DFT results

Crystal  Space group  Case  Functional  Remark  Result
CaGeSr  P4/nmm  yttrium incorporated on the calcium sublattice, 1-in-8 replacement  PBEsol  doubtful: the moment doesn't fit the electron count, so bands are partly filled on this k-mesh  net μ_spin per cell 0.778 μB; maximum atom-resolved spin moment 0.069 μB
kotulskite (PdTe)  -  vanadium incorporated on the palladium sublattice, 1-in-16 replacement  HSE06  -  net μ_spin per cell 3.038 μB; maximum atom-resolved spin moment 2.635 μB
Ge2O5Sr  C2/c  rubidium incorporated on the strontium sublattice, 1-in-4 replacement  AM05  -  net μ_spin per cell 0.990 μB; maximum atom-resolved spin moment 0.479 μB
Al11Co  P-3m1  nickel incorporated on the cobalt sublattice, 1-in-4 replacement  r2SCAN  doubtful  net μ_spin per cell 2.448 μB; maximum atom-resolved spin moment 0.935 μB
CrPtPd6  P4/mmm  Ag substituting for Pt, 1 in 4  PBEsol  doubtful  net μ_spin per cell 7.899 μB
B2Ga2O7Sr  Cmcm  nitrogen incorporated on the oxygen sublattice (site 4 of 4), with 7.14% nitrogen  r2SCAN+D3(BJ)-ATM  -  net μ_spin per cell 1 μB; maximum atom-resolved spin moment 0.486 μB
InGaZnO4  R3m  Au substituting for Zn, 1 in 4  r2SCAN  -  net μ_spin per cell 1 μB; maximum atom-resolved spin moment 0.478 μB
CdRb2Sn  Cmcm  neutral interstitial rubidium, simulation box of 32 atoms  LDA  doubtful  net μ_spin per cell 0.000 μB; maximum atom-resolved spin moment 0.000 μB
Co2F6Pb  P-31m  neutral interstitial lead, simulation box of 27 atoms  LDA  -  net μ_spin per cell 18 μB; maximum atom-resolved spin moment 2.556 μB
CdCN2  R-3m  Cr substituting for Cd, 1 in 8  r2SCAN  -  net μ_spin per cell 4 μB; maximum atom-resolved spin moment 3.404 μB
24R-SiC  R3m  Pd substituting for Si (site 6 of 8), 12.5% Pd  PBEsol  doubtful  net μ_spin per cell 0.270 μB; maximum atom-resolved spin moment 0.070 μB
CoCNO2H5Cl2  C2/c  neutral hydrogen vacancy defect (site 2 of 3), simulation box of 48 atoms  r2SCAN+rVV10  -  net μ_spin per cell 13 μB; maximum atom-resolved spin moment 2.696 μB
B2CoO4  C2/c  gallium incorporated on the cobalt sublattice, with 25% gallium  TM  not the ground state  net μ_spin per cell 8 μB; maximum atom-resolved spin moment 2.438 μB
RbCuCl3  I4/mmm  neutral Rb vacancy, 40-atom cell  r2SCAN  -  net μ_spin per cell 1 μB
S6Se2Sn3Zr  P3m1  phosphorus incorporated on the sulfur sublattice (site 4 of 6), 1-in-18 replacement  rVV10  -  net μ_spin per cell 1 μB; maximum atom-resolved spin moment 0.362 μB
Pb2SSnTe2  P3m1  chlorine incorporated on the tellurium sublattice (next to 6 Pb), 1-in-8 replacement  HSE06  doubtful  net μ_spin per cell 0.500 μB; maximum atom-resolved spin moment 0.024 μB
Ba3In2O4S2  I4/mmm  neutral sulfur vacancy defect, simulation box of 33 atoms  r2SCAN  -  net μ_spin per cell 0.000 μB; maximum atom-resolved spin moment 0.000 μB
ordered inverse spinel O4TiZn2  -  gallium incorporated on the zinc sublattice (4-fold site), 1-in-8 replacement  LDA  -  net μ_spin per cell 0.941 μB; maximum atom-resolved spin moment 0.407 μB
Ba2Li2PSb  P-6m2  neutral phosphorus vacancy defect, simulation box of 24 atoms  PBEsol  doubtful  net μ_spin per cell 0.007 μB; maximum atom-resolved spin moment 0.000 μB
AgN2NaO4  Fdd2  neutral nitrogen vacancy defect (site 2 of 2), simulation box of 32 atoms  r2SCAN  -  net μ_spin per cell 1 μB; maximum atom-resolved spin moment 0.429 μB
ordered Ge0.875Si0.125  Pm  neutral silicon vacancy defect, simulation box of 32 atoms  r2SCAN  doubtful: the moment doesn't fit the electron count, so bands are partly filled on this k-mesh  net μ_spin per cell 0.518 μB; maximum atom-resolved spin moment 0.129 μB
CuFSSr  P4/nmm  phosphorus incorporated on the sulfur sublattice, 1-in-8 replacement  HLE16  doubtful  net μ_spin per cell 0.328 μB; maximum atom-resolved spin moment 0.072 μB
Cl6LiRb2Ti  P-3m1  neutral rubidium vacancy defect, simulation box of 30 atoms  BEEF-vdW  -  net μ_spin per cell 2.001 μB; maximum atom-resolved spin moment 0.601 μB
Mo2SSe2Te  -  antimony incorporated on the tellurium sublattice in a sheet, with 25% antimony  PBEsol  doubtful: the moment doesn't fit the electron count, so bands are partly filled on this k-mesh  net μ_spin per cell 0.501 μB; maximum atom-resolved spin moment 0.088 μB